formula & symmetry & functional & result \\
\hline
YPt5Ge2 (yttrium platinum germanide) & Immm, orthorhombic & r2SCAN & electrons per atom (filled shells, Y 4d) 1.9; band centre from the Fermi level (filled shells, Y 4d) -3.23 eV; electrons per atom (filled shells, Pt 5d) 9.0; band centre from the Fermi level (filled shells, Pt 5d) -3.89 eV; electrons per atom (filled shells, Ge 4s) 1.4; band centre from the Fermi level (filled shells, Ge 4s) -10.12 eV \\
Cs2ZrTe3 (cesium zirconium telluride) & Cmcm, orthorhombic & r²SCAN+rVV10 & energy above hull 0.0 meV/atom; cohesive energy 3.78 eV/atom; density 4.64 g/cm³; formation energy with spin-orbit coupling -1.263 eV/atom \\